Calculated properties

crystal  system  functional  result
bare (10-10) surface of GaN  etch step Br2(g) → Br (on 1 Ga) + Br (on 1 N) (Br2 breaking its Br-Br bond), 0.99 nm² supercell  r2SCAN+rVV10  shift in the cell's outward dipole moment in the adsorbed-product state, referenced to the surface before the step -0.28 e Å
H-terminated Si(110) (one H per surface Si atom)  etch step (*Si)(*SiH)2SiF + HF(g) + HF(g) → (*Si)(*SiH)SiF2 + *SiH2 + HF(g) (HF breaking the Si-Si chain bond, with a second HF as the proton's relay), 1.25 nm² supercell  r2SCAN+rVV10  change in outward dipole moment per cell from the initial surface to the transition state -0.15 e Å; Δμ per cell along the outward normal (final minus initial surface, any gaseous product removed) -0.05 e Å